Within DFT-HSE06, WCo4Rh4 (Cm) (-1% biaxial strain in the (100) plane) is found to have a near-Fermi-level density of states (DOS, window half-width ≈ 0.2 eV) of 0.425 states/eV per atom, an electron spin polarization in an energy window around E_F of -28.22 % and a highest spin moment of any atom of 2.208 μ_B.